First-principles data

According to HSE06 hybrid DFT, the (La_Zr + F_O) complex in HZO (space group Pc, No. 7) (polar orthorhombic phase, Hf and Zr in alternate (001) planes, charge -1, spin 1/2, on the O site with 1 Hf and 2 Zr at a mean 2.11 Å, about C1 symmetry, nucleus: Zr with 6 O at 2.11 to 2.42 Å and 1 F at 2.17 Å, with the most spin) (remark: hardly checked against measurements for such a metal; this charge is never the stable one; much of the isotropic part may be the PAW potential's error; the isotropic part is numerically unsure by about 3 MHz; the orbital term is left out, and may be large; the isotropic part lacks core polarization) has a zirconium-91 principal hyperfine coupling (smallest in magnitude) of 57.0 MHz, an A(⁹¹Zr) principal value (middle in magnitude) of 84.5 MHz and a largest-magnitude principal value of the ⁹¹Zr hyperfine tensor of 108 MHz.
According to r²SCAN + Kubo-Greenwood on PBEsol geometries, randomly distributed Ru_Zr substitutional defects in zirconium nitride (space group Fm-3m, No. 225) (6% of Zr sites, equivalent to 2.9 per 100 total lattice sites, no thermal vibrations, isotropic average) has a residual (zero-temperature) resistivity of 33.1 μΩ·cm and a ρ_res/c (c = defect concentration) of 11 μΩ cm per % of sites.
According to CCSD(T)//ωB97X-D3(BJ), the gas-phase ion-pair formation e⁻ + CH2NMe2 → NMe2⁺ (rearranged) + CH2⁻ + e⁻ (parent molecule: dimethylaminomethyl radical) (remark: not checked against measurements) has a minimum energy thermochemically required for the reaction at 0 K of 9.18 eV.
At the HSE06 ΔSCF level, an As atom (bonded to 1 Ga at 2.42 Å, 2 Al at 2.45 to 2.63 Å and 1 In at 2.63 Å; 3.7 Å from the defect's centre; 1.0 Å into the In0.5Ga0.5As from the interface) at a regular As-As bond with added F (charge -1; 0.2 Å into the In0.5Ga0.5As from the interface) in a stack of Al2O3 on the As-terminated In0.5Ga0.5As(001) surface (remark: atoms' shifts narrowly missed their lab check; one small model of the interface; the alloy is an ordered stand-in; the passivant doesn't stay bonded at the defect) shows a ΔEB(As 3d) with respect to the mean EB inside the In0.5Ga0.5As without the defect of -0.71 eV.
At the PBEsol on r²SCAN geometries level, Bi at an Ta site in a-Ta50C25N25 (mean value over the sites sampled) (remark: not checked against measurements; a learned potential made the glass) shows a site-substitution energy against elemental bulk Bi and Ta of 4.70 eV.
At the RPBE//rev-vdW-DF2 level, Ru(acac)2(CO)2 adsorbed on Ru(0001) precovered with 15.7 Zn per nm² (1.59 nm² cell, acac: acetylacetonate) (remark: the same calculation in rev-vdW-DF2 missed its lab check on clean surfaces; it binds differently on the clean surface) shows a weakening of adsorption relative to the clean surface (positive if weaker) of -0.23 eV.
According to harmonic transition-state theory on RPBE//rev-vdW-DF2, CH3CH(CH3)OH* → CH3CH(CH2)OH* + H* on Rh(111) precovered with 9.9 F/nm² (supercell area of 1.01 nm²) (remark: may be too fast, as any rise to the separated fragments isn't counted) has a log₁₀ of the forward rate constant kf (s⁻¹) at 200 °C of 2.9, a log₁₀ of the forward rate constant kf (s⁻¹) at 300 °C of 4.6 and a log₁₀ of the forward rate constant kf (s⁻¹) at 400 °C of 5.8.
According to HSE06 on r²SCAN geometries, Au_Ga substitutional defect at a 90° Shockley partial with Ga core in gallium arsenide (space group F-43m, No. 216) (Burgers vector 1/6⟨112⟩, line along ⟨110⟩, glide plane (111), core structure: glide set, with the double-period reconstruction, one defect per 16.0 Å of line) (remark: the same calculation in r2SCAN missed its lab check in Si) has an Eb to the dislocation (Eb > 0 attractive), EF at midgap, q_core = 0, q_bulk = -1 of 1.42 eV and a binding energy to the dislocation in charge state 0 (positive = attractive) of 1.74 eV.
According to PBEsol on HSE06 geometries, F on O's site next to Mg on Ti's site in tetragonal SrTiO3 (space group I4/mcm) (charge 0, spin 1/2, on the O site with 4 Sr and 2 Ti at a mean 2.49 Å, about C1 symmetry, nucleus: Sr with 11 O at 2.61 to 2.92 Å and 1 F at 2.97 Å, 2.72 Å from the atom with the most spin) (remark: this charge is never the stable one; some of the distortion may be the host's own) has a ⁸⁷Sr quadrupole coupling e²Qq/h of -9.29 MHz and a spin density integrated over the atom's Voronoi cell of -0.001 electrons.
At the HSE06 on r²SCAN geometries level, an O atom (bonded to 1 In and 3 Ga; 3.41 Å from the defect) at interstitial H (charge +1; as a hydroxyl; nearest metals Ga at 2.4 Å, Ga at 2.4 Å, Ga at 3.0 Å, Ga at 3.1 Å and In at 3.4 Å) in amorphous In-Ga oxide (In:Ga = 1:2) (remark: such values missed their lab check; a learned potential made the glass) shows a ¹⁷O C_Q of 4.11 MHz.
At the PBE0-D3(BJ)//ωB97X-D3(BJ) level, the gas-phase conversion of MoO(NH2)2Cl2 to MoO(NH2)3Cl via protonolysis by NH3 with release of HCl (remark: the same calculation in ωB97M-V missed its lab check on activation energies; a lower saddle may exist) shows an enthalpy of the singlet transition state for step 1 of 2 relative to the separated reactants at 298 K of 34.0 kJ mol⁻¹.
At the r²SCAN+rVV10 level, defective SrZrO3 in the perovskite structure with 1 O vacancy and 1 Zr-site Ca per 8 f.u. (most stable arrangement identified, P1 cell fully relaxed at 0 GPa) (remark: not checked against measurements) shows an O contribution to the valence band maximum of 0.93, a fractional contribution of oxygen to the conduction band edge of 0.31, a fractional contribution of strontium to the conduction band edge of 0.31, a fractional contribution of zirconium to the conduction band edge of 0.21 and a fractional contribution of calcium to the conduction band edge of 0.18.
At the HSE06 hybrid DFT level, the (Si_Zr + Si_Zr) complex in monoclinic zirconia (charge -1, spin 1/2, about C1 symmetry, nucleus: Zr with 7 O at 2.02 to 2.29 Å, 3.26 Å from the atom with the most spin) (remark: not checked against measurements; this charge is never the stable one) shows a ⁹¹Zr nuclear quadrupole coupling constant (NQCC) of 23.5 MHz and a ηQ of 0.81.
According to r²SCAN + harmonic transition-state theory, C migration by the interstitial mechanism in TiB2 (space group P6/mmm) (in the slowest direction, along [001]) (remark: not checked against measurements; one hop wasn't confirmed by a DFT saddle, so a barrier may be higher; most of the impurity would be trapped at vacancies, so a measured diffusivity would be lower; reaching this path from the most stable site may cost more) has a log₁₀[D(100 °C)/(m² s⁻¹)] of -14.6, a log₁₀[D(400 °C)/(m² s⁻¹)] of -10.8, a log₁₀[D(800 °C)/(m² s⁻¹)] of -9.1, an Arrhenius activation energy Ea of diffusion at 400 °C of 0.63 eV and a log₁₀ of the diffusivity prefactor in m²/s at 400 °C of -6.1.
According to transition-state theory on rev-vdW-DF2//r²SCAN+rVV10, the ligand transfer F* + SnCl4 → Cl* + SnFCl3, which hands Cl to the added Al atom (originally bonded to 5 F) on (01-12) face of α-AlF3 after addition of one AlF3 formula unit (1.92 nm² supercell) (remark: r2SCAN+rVV10 missed its lab check on barriers; a lower path may exist; the products lie above the transition state) has a log10(rate/s⁻¹) per free site, from the gas at 1 Torr and 150 °C of -6.7, a log10(rate/s⁻¹) per free site, from the gas at 1 Torr and 250 °C of -5.2, a log10(rate/s⁻¹) per free site, from the gas at 1 Torr and 350 °C of -4.2, a log10 k (k in s⁻¹) at 150 °C, starting from the adsorbed state of -6.6, a log10 k (k in s⁻¹) at 250 °C, starting from the adsorbed state of -2.7 and a log10 k (k in s⁻¹) at 350 °C, starting from the adsorbed state of -0.1.
At the optB86b-vdW on r²SCAN geometries level, Be on Si's site in Pd2Si (space group P-62m) (the lowest of the inequivalent sites) (remark: not checked against measurements) shows a defect formation energy of dissolved Be, chemical potentials fixed by bulk Be and bulk Si of 0.72 eV.
At the r²SCAN molecular dynamics level, one impact of a neutral 35 eV Ar atom on a-Si3N4 with F and NH (rearranged structure) (normal incidence, aimed 0.1 Å from the highest Si atom, on a line passing 0.69 Å from an F 0.6 Å above the top and 0.10 Å from an Si 0.8 Å below the top, slab at 0 K, depths below the host's highest atom, negative above it) (remark: the total energy wasn't well conserved; one trajectory, not a mean; a learned potential made the glass) shows an Ek(projectile) at t = 1 fs of 35.01 eV, an Ek(projectile) at t = 6 fs of 34.85 eV, an Ek(projectile) at t = 11 fs of 33.02 eV, an Ek(projectile) at t = 16.5 fs of 22.74 eV, an Ek(projectile) at t = 17.7 fs of 19.54 eV and an Ek(projectile) at t = 23.9 fs of 11.82 eV.
According to HSE06 hybrid DFT, the (Cu_i + C_O) complex in baddeleyite-type hafnium oxide (charge 0, spin 1/2, on the O site with 4 Hf at a mean 2.20 Å, about C1 symmetry, nucleus: Hf with 6 O at 2.04 to 2.25 Å and 1 C at 2.33 Å, 2.33 Å from the atom with the most spin) (remark: hardly checked against measurements for such a metal; the isotropic part lacks core polarization) has a principal component of A(¹⁷⁷Hf) with the smallest absolute value of 79.8 MHz, a principal component of A(¹⁷⁷Hf) with the second-largest magnitude of 80.5 MHz and a principal component of A(¹⁷⁷Hf) with the largest absolute value of 121 MHz.
According to B3LYP-D4/C-PCM, the third transition state in the aqueous cleavage of the Si-Sb bond of SiF3-SbH2 (a cluster model of antimony-doped silicon) by HF2⁻ (3 further explicit waters, etchant at 1 mol/L, associative path; at this point: Si-Sb breaks) (remark: the vibrations don't confirm a saddle) has a length of the Si–Sb bond to the leaving group of 3.595 angstrom and an abs(ν_imag) of 26 cm-1.
At the ωB97M-V//ωB97X-D3(BJ) level, the gas-phase dissociation NiF(iPr-amd)⁺ → Ni(iPr-amd)⁺ + F (iPr-amd: N,N'-diisopropylacetamidinato) (remark: not checked against measurements; a ground state's spin is unsure) shows a dissociation energy (T = 0 K) of 3.71 eV.
At the RPBE//rev-vdW-DF2 level, TiBr4 adsorbed on Al-terminated γ-TiAl(110) precovered with 6.6 C2H5 per nm² (supercell area of 1.37 nm²) (remark: the same calculation in rev-vdW-DF2 missed its lab check on clean surfaces; the surface itself rearranges; may include the slab's own magnetism; the program warned about an electronic state; may include a further rebuilding of the surface; it binds differently on the clean surface) shows a weakening of adsorption relative to the clean surface (positive if weaker) of 1.41 eV.
According to HSE06-D3(BJ)//r²SCAN+rVV10, the etch step *Ta + *OH + HCl(g) → *Ta-Cl + H2O(g) (HCl turning OH into H2O) on a-Ta2O5, surface OH number density = 4.7 per nm² (1.27 nm² supercell) (remark: not checked against measurements; a barrierless path may exist; a better way to the gas may need less; a higher saddle may lie on the way; one patch of a glass that a learned potential made; the saddle covers only a later part of the step; the surface is metastable, as it has a lower form) has an overall activation barrier including product desorption (maximum energy increase from any state to a subsequent one) of 1.54 eV.
According to optB88-vdW//rev-vdW-DF2, the reaction Si3H8* + Cl* → SiH3SiH2SiH2* + HCl* on Si-terminated NbSi2(10-12) precovered with 9.1 Cl per nm² (1.53 nm² cell) (remark: not checked against measurements; the surface itself rearranges; an adsorbed state may be short-lived; it may split as it lands; the layer rearranges into a higher form than its reference, and a lower one may exist; the layer rearranges into a lower form than its reference; the layer has a lower arrangement that the search missed; the search may have missed a lower arrangement of the layer; may include a further rebuilding of the surface) has a ΔrE for separately adsorbed species of 0.63 eV.
At the DFT (PBEsol) level, randomly distributed Mn_Mo substitutional defects in molybdenum (space group Im-3m, No. 229) (defect-to-lattice-site ratio 12.0:100, initial spin moments aligned parallel) (remark: from only two cells) shows a typical dNN(Mn–Mn) of 2.84 angstrom, a typical distance d(Mn–Mo) to the closest Mo atom of 2.63 angstrom and a typical dNN(Mo–Mo) of 2.65 angstrom.
According to PBE0-D3(BJ)/SMD//B3LYP-D4, the aqueous cleavage of the Si-O bond of Si-OH at a bridgehead of the cage Si(OSiH2O)3SiH (a cluster model of SiO2) by acid hydrolysis with H3O⁺ (explicit solvation by 3 further H2O, 1 mol dm⁻³ etchant, by an associative mechanism) (remark: this method missed its lab check; the change with temperature is unreliable; probably too high, as the hydronium must stay beside the bond) has a per-bond log10 TST rate (rate in s⁻¹) for 1 M etchant at T = 80 °C of -1.4 and a per-bond log10 TST rate (rate in s⁻¹) for 1 M etchant at T = 160 °C of -0.7.
According to r²SCAN+rVV10, Ba-substituted Pbca Hf0.5Zr0.5O2 (antipolar orthorhombic), Ba/(all cations) = 6.25%, compensating O vacancy site fraction = 3.12% (0% biaxial strain relative to the polar phase's (001) plane, lowest-energy orientation for this phase, one Hf15Zr15Ba2O62 SQS cell) has an effective CN of O of 3.2 and a mean bond distance of O to its bonded neighbours of 2.135 angstrom.
According to rev-vdW-DF2, the reaction Si2Cl6* → SiCl2SiCl3* + Cl* on Si-terminated PtSi(011) (axes b < a < c) precovered with 3.8 PF3 per nm² (supercell area of 1.58 nm²) (remark: this method missed its lab check on clean surfaces' barriers; the layer has a lower arrangement that the search missed; the surface itself rearranges; DFT didn't follow the whole path; it binds differently on the clean surface) has a ΔETS relative to the clean surface (gas-phase reference for both) of 0.47 eV.
According to r²SCAN ΔSCF on r²SCAN+rVV10 geometries, a C atom (in C2H7NSi; bonded to 3 H and N; one of 2 alike) of the adsorbed product of the step O-H* + O-SiH(NMe2)2* → (O)2SiH(NMe2)* + HNMe2 (earlier: SiH(NMe2)3 binds at O-H and loses NMe2 as HNMe2) on non-crystalline InGaZnO4 carrying 6.9 OH per nm² of surface (areal coverage of 0.86 per square nanometer) (remark: not checked against measurements; one small patch, and a learned potential made the glass; the surface is metastable, as it has a lower form; the product may have lower forms) has a chemical shift ΔEb of the C 1s core level relative to C with 3 H and one N as bonded neighbours in an isolated HSi(NMe2)3 molecule of -0.67 eV, an initial-state shift ΔE_init(C 1s) relative to C bonded to 3 H and N in a free SiH(NMe2)3 molecule of 0.22 eV and a screening contribution to the C 1s binding-energy shift relative to C bonded to 3 H and N in tris(dimethylamino)silane vapour of -0.89 eV.
According to HSE06 on r²SCAN geometries, copper on the indium sublattice at the P-core 90° Shockley partial dislocation in indium phosphide (space group F-43m, No. 216) (Burgers vector 1/6⟨112⟩, line along ⟨110⟩, glide plane (111), core structure: glide set, with the double-period reconstruction, one defect per 16.7 Å of line) (remark: the same calculation in r2SCAN missed its lab check in Si; includes the potential of a charged line, which depends on the cell) has a binding energy to the dislocation in charge state -2 (positive = attractive) of 0.98 eV and a binding energy to the dislocation in charge state -1 (positive = attractive) of 0.78 eV.
According to r2SCAN meta-GGA, an interstitial La in p-OSG (SiCOH), CH3/Si = 2/3 (charge state 0, ground-state site in each structural model, averaged over models) (remark: not checked against measurements; the glass is a bond-switching model) has a solution energy relative to bulk La of 0.88 eV and a solution energy (atomic La reference) of -3.05 eV.
At the r²SCAN+rVV10 level, wurtzite GaN with 25% Ca and 25% Ge on the cation sublattice (fully relaxed, one Ga24Ca12Ge12N48 SQS, lowest unconstrained polarization switching pathway found for 48 f.u.) (remark: not checked against measurements) shows a ferroelectric switching barrier of 60.6 meV per formula unit.
According to RPBE, a 3-atom In cluster on Ir(111) (lowest form found, unreacted with the surface) (remark: the same calculation in r2SCAN+rVV10 missed its lab check) has an energy per atom to break the cluster up completely into isolated adatoms on the surface of 0.00 eV, a detachment energy of one atom to an isolated adatom of 0.01 eV and an Eb = (E_slab + n E_atom − E_cluster/slab)/n of 2.81 eV.